LDA (VWN) gives C1 Hf2 O1 (R-3m, #166) an electronic DOS in a window of about ±0.2 eV centered on the Fermi energy of 0.268 states/eV per atom and an avg. Fermi velocity vF of 7.204 10⁵ m/s.
r2SCAN+rVV10 gives Sn2Ge5C (R3m) an electronic DOS in a window of about ±0.2 eV centered on the Fermi energy of 0.073 states/eV per atom.
r2SCAN predicts that As1 Ni1 (P6_3/mmc, #194) (initially wurtzite) (remark: doubtful) has an electronic DOS in a window of about ±0.2 eV centered on the Fermi energy of 0.695 states/eV per atom and an avg. Fermi velocity vF of 5.551 10⁵ m/s.
PBEsol+U predicts that NaCl-type CdTe has an electronic DOS in a window of about ±0.2 eV centered on the Fermi energy of 0.458 states/eV per atom and an avg. Fermi velocity vF of 5.580 10⁵ m/s.
revTPSS predicts that Bi1 Nb1 O6 Pb2 (P4/mmm, #123) (under 6 GPa) has an electronic DOS in a window of about ±0.2 eV centered on the Fermi energy of 0.216 states/eV per atom.
PBEsol gives a sheet of CoBr2 (+2.4% uniaxial strain along a shortest lattice vector) an electronic DOS in a window of about ±0.2 eV centered on the Fermi energy of 1.547 states/eV per atom, a near-EF spin polarization of -90.55 %, a largest local magnetic moment (spin contribution) of 2.365 Bohr magnetons, a strain energy of 0.877 meV atom⁻¹ and a uniaxial stress (tension positive) of 0.590 N/m.
r2SCAN+rVV10 predicts that Cd1 Pb1 Te2 (P-6m2, #187) has an electronic DOS in a window of about ±0.2 eV centered on the Fermi energy of 0.265 states/eV per atom.
LDA (VWN) predicts that La2 Mo1 Sb1 Se2 (P-4m2, #115) has an electronic DOS in a window of about ±0.2 eV centered on the Fermi energy of 0.851 states/eV per atom.
rev-vdW-DF2 gives Al1 Ga1 N1 Sb1 (P3m1, #156) an electronic DOS in a window of about ±0.2 eV centered on the Fermi energy of 0.271 states/eV per atom.
optB88-vdW predicts that S5 Ta1 V1 (I4mm, #107) (under 3 GPa) has an electronic DOS in a window of about ±0.2 eV centered on the Fermi energy of 0.569 states/eV per atom.
vdW-DF-cx predicts that B1 Hf1 Ir6 Zr1 (P4mm, #99) has an electronic DOS in a window of about ±0.2 eV centered on the Fermi energy of 0.403 states/eV per atom.
LDA predicts that Co1 Ge4 Ni2 Pd1 (Pm, #6) (remark: doubtful: the average over energy may be far from the value at the Fermi level itself, and can even change the other way) has an electronic DOS in a window of about ±0.2 eV centered on the Fermi energy of 0.320 states/eV per atom.
AM05 predicts that Ge2 Ni2 Th1 (I4/mmm, #139) (under biaxial strain of +1.5% in the (001) plane, other dimensions fixed) has an electronic DOS in a window of about ±0.2 eV centered on the Fermi energy of 0.550 states/eV per atom, a strain energy of 7.507 meV atom⁻¹ and a half-trace of the in-plane stress tensor (compression negative) of 4.769 GPa.
revTPSS gives CGe2Si2 (R3m) (at 1 GPa) an electronic DOS in a window of about ±0.2 eV centered on the Fermi energy of 0.146 states/eV per atom.
revPBE predicts that Ga2Al3 (C2/m) (-3.6% biaxial strain in the (001) plane) has an electronic DOS in a window of about ±0.2 eV centered on the Fermi energy of 0.413 states/eV per atom.
AM05 predicts that Nb2CP (P63/mmc) has an electronic DOS in a window of about ±0.2 eV centered on the Fermi energy of 0.322 states/eV per atom.